DFT results

TiVCrN3 [No. 164]
functional: LDA
volume per atom: 8.5 A^3/atom

ordered Mg2Zn0.5Cd0.5As2 [No. 115], 1 + 1 superlattice
functional: PET-OMat-S (machine-learned potential)
G_H: 28.84 GPa
polycrystalline Young's modulus (Hill): 74.14 GPa
single-crystal elastic constant C11: 106.9 GPa
single-crystal elastic constant C12: 30.79 GPa
single-crystal elastic constant C13: 36.54 GPa
single-crystal elastic constant C33: 96.62 GPa